Simulation summary

With DFT-PBEsol, we obtain for TiWAl<sub>2</sub> (space group P4/mmm) a lowest zone-center optical phonon frequency (negative if imaginary) of 113.2 cm⁻¹. Calculations on 2H-tin(IV) sulfide (space group P-3m1) (+0.5% (0001) biaxial strain) with PBE+D3(BJ) yield an atomic volume of 23 A^3/atom. Calculations on TiAgAl<sub>2</sub> (space group P4/mmm) with DFT (LDA) yield a DOS within ~0.2 eV of E<sub>F</sub> of 0.475 states/eV per atom and a ⟨v<sub>F</sub>⟩ of 4.580 10⁵ m/s. Calculations on L12 LiAl<sub>3</sub> with revTPSS yield an atomic volume of 16 A^3/atom.